Crystal & Symmetry & System & Theory & Remark & Result \\
\hline
4H-SiC & P6$_{3}$mc & sulfur-sulfur pair ($\mathrm{S_{C}}$–$\mathrm{S_{C}}$), polytype: 4H, defect charge: +1, total spin: 1/2, sites: hexagonal C and quasi-cubic C, approx. defect point group: Cs & HSE06 & - & N↑ − N↓ summed over all C atoms 0.29 electrons; N↑ − N↓ summed over all S atoms 0.02 electrons; N↑ − N↓ summed over all Si atoms 0.69 electrons \\
quartz (SiO$_{2}$) & P3$_{2}$21 & zirconium-carbon pair ($\mathrm{Zr_{Si}}$–$\mathrm{C_{Si}}$), q = -1, S = 1/2, approximately C1 symmetry & DD-PBE0 on HSE06 geometries & a lower, rearranged state exists & N↑ − N↓ summed over all C atoms 0.67 electrons; N↑ − N↓ summed over all O atoms 0.30 electrons; N↑ − N↓ summed over all Si atoms 0.00 electrons; N↑ − N↓ summed over all Zr atoms 0.03 electrons \\
cubic C & Fd$\bar{3}$m & sulfur-oxygen pair ($\mathrm{S_{C}}$–$\mathrm{O_{C}}$), spin-1/2 center with charge +1, near-Cs symmetry & DD-PBE0 on HSE06 geometries & - & N↑ − N↓ summed over all C atoms 0.89 electrons; N↑ − N↓ summed over all O atoms 0.09 electrons; N↑ − N↓ summed over all S atoms 0.02 electrons \\
HfZrO$_{4}$ & Pc & magnesium-carbon pair ($\mathrm{Mg_{Hf}}$–$\mathrm{C_{O}}$), spin-1/2 center of approximate C1 symmetry in the -1 charge state, on the O site bonded to 2 Hf and 1 Zr (mean bond length 2.11 Å), polar o-phase, Hf and Zr ordered on alternate (001) planes & PBEsol on HSE06 geometries & - & N↑ − N↓ summed over all C atoms 0.56 electrons; N↑ − N↓ summed over all Hf atoms 0.07 electrons; N↑ − N↓ summed over all Mg atoms 0.01 electrons; N↑ − N↓ summed over all O atoms 0.28 electrons; N↑ − N↓ summed over all Zr atoms 0.08 electrons \\
monoclinic ZrO$_{2}$ & - & strontium-carbon pair ($\mathrm{Sr_{Zr}}$–$\mathrm{C_{O}}$), S = 1/2 center of charge -1 and roughly C1 symmetry, on the O site coordinated by 3 Zr at 2.09 Å on average & r2SCAN on HSE06 geometries & - & N↑ − N↓ summed over all C atoms 0.69 electrons; N↑ − N↓ summed over all O atoms 0.22 electrons; N↑ − N↓ summed over all Sr atoms 0.00 electrons; N↑ − N↓ summed over all Zr atoms 0.08 electrons \\
m-HfO$_{2}$ & - & tin-carbon pair ($\mathrm{Sn_{Hf}}$–$\mathrm{C_{O}}$), S = 1/2 center of charge -1 and roughly C1 symmetry, on the O site coordinated by 4 Hf at 2.20 Å on average & DD-PBE0 on HSE06 geometries & this charge is never the stable one & N↑ − N↓ summed over all C atoms 0.73 electrons; N↑ − N↓ summed over all Hf atoms 0.11 electrons; N↑ − N↓ summed over all O atoms 0.17 electrons; N↑ − N↓ summed over all Sn atoms -0.01 electrons \\
hexagonal La$_{2}$O$_{3}$ & - & carbon substitutional on oxygen ($\mathrm{C_{O}}$), net charge 0, electron spin 1, O position with 6 × La at d$_{avg}$ = 2.73 Å, defect symmetry ≈ C2h & PBEsol on HSE06 geometries & - & N↑ − N↓ summed over all C atoms 1.53 electrons; N↑ − N↓ summed over all La atoms 0.25 electrons; N↑ − N↓ summed over all O atoms 0.22 electrons \\